{"formula": "NiO", "case": "two-dimensional (2D) nanosheet, using the CuO cell parameters", "xc": "rSCAN", "average DOS within approximately ±0.4 eV of the Fermi level [states/eV per atom]": 0.607, "electron spin polarization in an energy window around EF [%]": -53.40, "maximum local spin moment [μ_B]": 1.109}
{"formula": "NbWMo2Ge8", "sg": "Pmmm, No. 47", "case": "under uniaxial strain of +1% in the [100] direction", "xc": "GGA-PBE", "average DOS within approximately ±0.4 eV of the Fermi level [states/eV per atom]": 0.313, "strain energy [meV per atom]": 0.974, "uniaxial stress (tension positive) [GPa]": 2.011}
{"formula": "TiMo3S8", "sg": "P-6m2, No. 187", "case": "-1% (0001) biaxial strain", "xc": "r²SCAN+rVV10", "remark": "doubtful: the average over energy may be far from the value at the Fermi level itself, and can even change the other way", "average DOS within approximately ±0.4 eV of the Fermi level [states/eV per atom]": 0.112}
{"formula": "W2MoReTe8", "sg": "Pm, No. 6", "case": "+1.6% (001) biaxial strain", "xc": "GGA-PBE", "average DOS within approximately ±0.4 eV of the Fermi level [states/eV per atom]": 0.415}